{"compound": "MgFeIrO6", "space_group": "P-31c, trigonal", "method": "r2SCAN+U", "remark": "may be too low, without LO-TO splitting", "highest phonon frequency [cm-1]": 740}
{"compound": "La2CoAlO6", "space_group": "R-3, rhombohedral", "method": "r2SCAN+U", "vibrational free energy (50 K) [meV/atom]": 67, "vibrational free energy (100 K) [meV/atom]": 65, "vibrational free energy (200 K) [meV/atom]": 57, "vibrational free energy (298 K) [meV/atom]": 41, "vibrational free energy (600 K) [meV/atom]": -43, "vibrational free energy (1000 K) [meV/atom]": -210}
{"compound": "ZnV2Te2O10", "space_group": "P-1, triclinic", "system": "at a temperature of 600 K", "method": "r2SCAN", "frequency below which heat is carried in 100 nm grains (50%) [cm-1]": 72, "frequency below which heat is carried in 100 nm grains (90%) [cm-1]": 594}
{"compound": "SrZn(OH)4·H2O", "space_group": "P-1, triclinic", "method": "r2SCAN", "isochoric specific heat at 298 K [J/(g K)]": 0.782}
{"compound": "RbLuS2", "space_group": "R-3m, rhombohedral", "method": "r2SCAN+rVV10", "rms displacement along one axis at 0 K (Rb) [Å]": 0.049, "rms displacement along one axis at 0 K (Lu) [Å]": 0.034, "rms displacement along one axis at 0 K (S) [Å]": 0.050}
{"compound": "PdSnS", "space_group": "Pca2_1, orthorhombic", "system": "at a temperature of 300 K", "method": "r2SCAN", "lattice thermal conductivity (a) [W/(m K)]": 11, "lattice thermal conductivity (b) [W/(m K)]": 9.9, "lattice thermal conductivity (c) [W/(m K)]": 13}
{"compound": "ZnRh2Se4", "space_group": "Fd-3m, cubic", "method": "r2SCAN", "rms displacement along one axis at 0 K (Zn) [Å]": 0.046, "rms displacement along one axis at 0 K (Rh) [Å]": 0.033, "rms displacement along one axis at 0 K (Se) [Å]": 0.037}
{"compound": "NiP2O7", "space_group": "P2_1, monoclinic", "system": "at a temperature of 600 K", "method": "r2SCAN+U", "median free path (heat carriers) [nm]": 7.1, "median speed (heat carriers) [km/s]": 3.3, "median lifetime (heat carriers) [ps]": 2.0}
{"compound": "Y3AlS6", "space_group": "Cmc2_1, orthorhombic", "method": "r2SCAN", "largest shear thickness coupling k2 [%]": 0.2, "largest clamped film e31f [C/m²]": 0.22, "largest harvesting figure [GPa]": 0.45}
{"compound": "Ag2Se", "space_group": "Pnma, orthorhombic", "method": "r2SCAN + SOC", "remark": "The undoped crystal's own electrons and holes change the coefficient by 10 μV/K or more up to 10¹⁹ per cm³ at 300 K, up to 10²⁰ at 600 K and up to 10²⁰ at 900 K, and the second set's often at heavier doping and lower temperature too. Those values hang on the gap, and on giving electrons and holes the same relaxation time. r2SCAN usually makes a gap too narrow. HSE06 gives these bands a gap of 0.28 eV", "undoped conductivity over relaxation time (a, 300 K) [×10¹⁸ per Ω m s]": 1.0, "undoped conductivity over relaxation time (a, 600 K) [×10¹⁸ per Ω m s]": 5.2, "undoped conductivity over relaxation time (a, 900 K) [×10¹⁸ per Ω m s]": 11, "undoped conductivity over relaxation time (b, 300 K) [×10¹⁸ per Ω m s]": 0.91, "undoped conductivity over relaxation time (b, 600 K) [×10¹⁸ per Ω m s]": 3.8, "undoped conductivity over relaxation time (b, 900 K) [×10¹⁸ per Ω m s]": 7.2}
{"compound": "MgRuO4", "space_group": "P2_1/c, monoclinic", "system": "at a temperature of 600 K", "method": "r2SCAN", "cubic forces at classical thermal displacements percent of harmonic": 24, "four phonon percent of heat carrying phonons scattering": 15, "tunnelling percent of conductivity": 15}
{"compound": "CaGeSiO5", "space_group": "C2/c, monoclinic", "method": "r2SCAN", "mean phonon frequency (Ca) [cm-1]": 225, "mean phonon frequency (Ge) [cm-1]": 281, "mean phonon frequency (Si) [cm-1]": 591, "mean phonon frequency (O) [cm-1]": 509}
{"compound": "ordered Hg0.25Zn0.75S", "space_group": "P-43m, cubic", "method": "r2SCAN", "elastic constant (C11) [GPa]": 96.1, "elastic constant (C12) [GPa]": 61.9, "elastic constant (C44) [GPa]": 38.5}
{"compound": "CdI2-type SiS2", "system": "holes", "method": "HSE06 + SOC", "Seebeck coefficient at 600 K (doping 1e+18 per cm³) [μV/K]": 746, "Seebeck coefficient at 600 K (doping 1e+19 per cm³) [μV/K]": 547, "Seebeck coefficient at 600 K (doping 1e+20 per cm³) [μV/K]": 350, "Seebeck coefficient at 600 K (doping 1e+21 per cm³) [μV/K]": 158}
{"compound": "scheelite-type RbIO4", "method": "r2SCAN", "mean phonon frequency (Rb) [cm-1]": 82, "mean phonon frequency (I) [cm-1]": 227, "mean phonon frequency (O) [cm-1]": 397}
{"compound": "Egyptian blue (CaCuSi4O10)", "method": "r2SCAN and HSE06", "strongest infrared line [cm-1]": 1058, "strongest infrared line's intensity [km/mol]": 2531, "total infrared intensity [km/mol]": 12311, "highest polar longitudinal frequency [cm-1]": 1296}
{"compound": "Gd3AlO", "space_group": "Pm-3m, cubic", "method": "r2SCAN", "mean on site force constant (Gd) [N/m]": 116, "mean on site force constant (Al) [N/m]": 60, "mean on site force constant (O) [N/m]": 133}
{"compound": "Sr3GdRhO6", "space_group": "R-3c, rhombohedral", "method": "r2SCAN", "mean phonon frequency (Sr) [cm-1]": 143, "mean phonon frequency (Gd) [cm-1]": 152, "mean phonon frequency (Rh) [cm-1]": 247, "mean phonon frequency (O) [cm-1]": 380}
{"compound": "SrAu3Ge", "space_group": "P4/nmm, tetragonal", "method": "r2SCAN", "highest phonon energy [meV]": 28}
{"compound": "TiMnIrSi", "space_group": "F-43m, cubic", "method": "r2SCAN", "rms displacement along one axis at 0 K (Ti) [Å]": 0.036, "rms displacement along one axis at 0 K (Mn) [Å]": 0.036, "rms displacement along one axis at 0 K (Ir) [Å]": 0.026, "rms displacement along one axis at 0 K (Si) [Å]": 0.045}
{"compound": "CsIO3", "space_group": "R3m", "method": "HSE06", "electronic permittivity": 3.07, "refractive index": 1.75, "birefringence": 0.111, "reflectance below the gap": 0.075, "electronic polarisability [Å³ per formula unit]": 10.0}
{"compound": "SrPO3F", "space_group": "P2_1/c, monoclinic", "method": "r2SCAN", "vibrational free energy (50 K) [meV/atom]": 80, "vibrational free energy (100 K) [meV/atom]": 78, "vibrational free energy (200 K) [meV/atom]": 67, "vibrational free energy (298 K) [meV/atom]": 49, "vibrational free energy (600 K) [meV/atom]": -39, "vibrational free energy (1000 K) [meV/atom]": -209}
{"compound": "L21 Fe2MnSi", "method": "PBEsol", "phonon-limited resistivity at 300 K [μΩ cm]": 90.0}
{"compound": "ordered AgIn0.5Ga0.5S2", "space_group": "I-4, tetragonal", "system": "holes", "method": "r2SCAN + SOC", "remark": "The undoped crystal's own electrons and holes change the coefficient by 10 μV/K or more up to 10¹⁸ per cm³ at 900 K, and the second set's often at heavier doping and lower temperature too. Those values hang on the gap, and on giving electrons and holes the same relaxation time. r2SCAN usually makes a gap too narrow. HSE06 gives these bands a gap of 1.83 eV", "Seebeck coefficient at 900 K (doping 1e+18 per cm³) [μV/K]": 739, "Seebeck coefficient at 900 K (doping 1e+19 per cm³) [μV/K]": 567, "Seebeck coefficient at 900 K (doping 1e+20 per cm³) [μV/K]": 370, "Seebeck coefficient at 900 K (doping 1e+21 per cm³) [μV/K]": 186}